DFT results

compound & system & method & remark & potential energy (relative to the slab at rest and the projectile far away) [eV] \\
\hline
β-Si$_{3}$N$_{4}$(0001) slab with 6.0 F atoms and 6.0 NH groups per nm² & one impact of a neutral 50 eV Ar atom, normal-incidence trajectory, lateral offset 0.15 Å from H (0.7 Å above top) and 0.52 Å from N (0.2 Å below top), T = 0 K, evaluated when the force on the projectile is greatest & RPBE on r2SCAN geometries & not checked against measurements; one trajectory, not a mean & 12.17 \\
Si(100)-(2×1), with one Br on each dimer atom & one impact of a neutral 25 eV Ne atom, incident along the normal, aimed at a point 0.1 Å from the highest Si atom, on a line that passes 0.77 Å from Br 2.1 Å above the top and 0.10 Å from Si at the top, slab at 0 K, at the moment of the greatest force on the projectile & PBEsol on r2SCAN geometries & not checked against measurements; one trajectory, not a mean & 14.25 \\
α-quartz SiO$_{2}$(0001), bare and closed by Si–O–Si bridges & one impact of a neutral 25 eV Ar atom, incident along the normal, aimed at a point 0.1 Å from the highest Si atom, on a line that passes 1.57 Å from O at the top and 1.51 Å from O 0.1 Å below the top, slab at 0 K, at the moment of the greatest force on the projectile & RPBE on r2SCAN geometries & not checked against measurements; one trajectory, not a mean & 16.57 \\